First-principles data

Ir5Ge7 [I4mm], neutral Ge vacancy (V_Ge) (site 2 of 3), 36-atom supercell, Ge-rich conditions / PET-MAD-S 1.6 (machine-learned potential) / E_f 1.79 eV
Ag5Al3 [C2/m], neutral Ag vacancy (V_Ag) (site 1 of 3), 24-atom supercell, Ag-rich conditions / DFT (PBEsol) / E_f 0.68 eV
Pb2Bi2S3Po2 [P-3m1], neutral S vacancy (V_S) (next to 3 Bi and 3 Pb), 36 atoms per supercell, pure elements as reference / r2SCAN+rVV10 / E_f 2.38 eV
ZnAl4O7 [C2/c], neutral O vacancy (site 2 of 4), 48-atom cell, from the pure elements / hybrid DFT (HSE06) / E_f 6.14 eV
Ti2WTa2C5 [R-3m], neutral Ta vacancy (V_Ta), 40 atoms per supercell, pure elements as reference / DFT (r2SCAN) / E_f 4.96 eV
Co3C2Se2O10 [C2/m], neutral Co vacancy (V_Co) (site 2 of 2), 34 atoms per supercell, pure elements as reference / AM05 (remark: doubtful: it includes the strain energy of another functional's geometry) / E_f 1.13 eV
Y6SbTe3S2 [C2/m], neutral Y vacancy (V_Y) (site 1 of 2), 36 atoms per supercell, pure elements as reference / DFT (LDA) (remark: doubtful: it includes the strain energy of another functional's geometry) / E_f 1.88 eV
Ca2PtAl3 [P63/mmc], neutral Al-on-Pt antisite defect (Al_Pt), 36 atoms per supercell, pure elements as reference / DFT (PBEsol) / E_f 2.16 eV
Y2RhCoC [P4/mmm], neutral Rh-on-Co antisite defect (Rh_Co), 30 atoms per supercell, pure elements as reference / r2SCAN+rVV10 / E_f -0.34 eV
GaAl5 [P-3m1], neutral Ga vacancy, 24-atom cell, Ga-rich / SCAN (remark: doubtful: it includes the strain energy of another functional's geometry) / E_f 0.13 eV
Pd3Ni3Ag2Sn4 [P2/m], neutral Sn vacancy (site 2 of 2), 24-atom cell, from the pure elements / DFT (r2SCAN) / E_f 1.82 eV
TiNbWN3 [P-6], neutral N vacancy, 36-atom cell, from the pure elements / hybrid DFT (HSE06) (remark: doubtful: it includes the strain energy of another functional's geometry) / E_f 4.53 eV
FeRhPdZn [F-43m], neutral Zn-on-Pd antisite defect (Zn_Pd), 32 atoms per supercell, pure elements as reference / PET-OMat-S (machine-learned potential) / E_f 0.66 eV
Sr2Mg5Si3 [P4mm], neutral Si vacancy (V_Si) (site 2 of 3), 30 atoms per supercell, pure elements as reference / DFT (PBEsol) / E_f 1.32 eV
TiCoNi2Si2 [P21/m], neutral Ti-on-Si antisite defect (Ti_Si) (7-fold site), 24 atoms per supercell, pure elements as reference / MACE-MPA-0 (machine-learned potential) / E_f 1.28 eV
CoNi [Pmmn], neutral Co vacancy (V_Co) (next to 5 Co and 7 Ni), 24-atom supercell, Ni-rich conditions / DFT (r2SCAN) / E_f 1.79 eV
In4S3Se3 [Cm], neutral In vacancy (V_In) (site 1 of 4), 30 atoms per supercell, pure elements as reference / r2SCAN+D4 (remark: doubtful: it includes the strain energy of another functional's geometry) / E_f 4.14 eV
Mg2Cd2Se3Te [Cm], neutral Se vacancy (V_Se) (next to 1 Cd and 3 Mg), 32 atoms per supercell, pure elements as reference / DFT (r2SCAN) / E_f 3.98 eV
LaYRu2Zn [Imm2], neutral Ru-on-La antisite defect (Ru_La), 30 atoms per supercell, pure elements as reference / DFT (r2SCAN) / E_f 2.61 eV
Ba2CuZnO4 [P4/mmm], neutral H interstitial (H_i), 32 atoms per supercell, pure elements as reference / hybrid DFT (HSE06) (remark: doubtful: it includes the strain energy of another functional's geometry) / E_f 0.56 eV
ScFeAl [Amm2], neutral Fe vacancy (V_Fe) (site 1 of 3), 36 atoms per supercell, pure elements as reference / MACE-MPA-0 (machine-learned potential) / E_f 2.07 eV
NiHfP2 [P4/nmm], neutral P interstitial, 32-atom cell, from the pure elements / DFT (PBEsol) / E_f 4.18 eV
Zn3PBrI2 [Pm], neutral I vacancy (V_I) (3-fold site), 28 atoms per supercell, pure elements as reference / SOGGA11 (remark: doubtful: it includes the strain energy of another functional's geometry) / E_f 1.84 eV
Zr2CuP [Amm2], neutral Zr-on-Cu antisite defect (Zr_Cu), 28 atoms per supercell, pure elements as reference / MACE-MPA-0 (machine-learned potential) / E_f 1.65 eV
CdIn2Se4 [I-42m], neutral In vacancy (site 2 of 2), 28-atom cell, from the pure elements / DFT (PBEsol) / E_f 3.59 eV
RbLiTe [P4/nmm], neutral O interstitial, 48-atom cell, from the pure elements / hybrid DFT (HSE06) / E_f -1.00 eV
Cd2In2O5 [R3m], neutral O vacancy (V_O) (site 4 of 5), 36 atoms per supercell, pure elements as reference / DFT (r2SCAN) / E_f 2.80 eV
InGa5AlSb7 [Cm], neutral Sb vacancy (site 6 of 7), 28-atom cell, from the pure elements / r2SCAN+D4 / E_f 3.21 eV
RbKSe5 [Cm], neutral interstitial Rb (Rb_i), 28 atoms per supercell, pure elements as reference / PET-OMAD-S+D3(BJ) (machine-learned potential) / E_f -0.27 eV
Ti3Ag2 [I4/mmm], neutral Ti vacancy (V_Ti) (next to 8 Ti), 25-atom supercell, Ag-rich conditions / DFT (PBEsol) / E_f 1.79 eV
Nb2W2S3Se5 [Pm], neutral W vacancy (V_W) (next to 2 S and 4 Se), 24 atoms per supercell, pure elements as reference / r2SCAN+D3(BJ) / E_f 4.15 eV
Zr2AuAg [P4/mmm], neutral Zr vacancy (V_Zr), 32 atoms per supercell, pure elements as reference / r2SCAN+SOC / E_f 1.71 eV